Computed values

We ran transition-state theory on optB88-vdW//r2SCAN+rVV10 (no better than guessing on published processes) on the initial uptake of WCl5 with no inhibitor on pair of bare Co(0001) and, as its reference, amorphous SiO2 with 4.1 OH/nm² (under 10 Pa of precursor) (remark: r2SCAN+rVV10 missed its lab check on sticking probabilities; first steps on ideal surfaces, not a film's selectivity; one patch of a glass that a learned potential made; the slab has a lower form; this approach missed its lab check on selectivity; uptake on Co(0001) may be too high) and found that its log10 of the Co(0001)/SiO2 uptake rate ratio at 250 °C is 0.1, its log10 of the Co(0001)/SiO2 uptake rate ratio at 400 °C is 0.7 and its log10 of the Co(0001)/SiO2 uptake rate ratio at 550 °C is 1.2.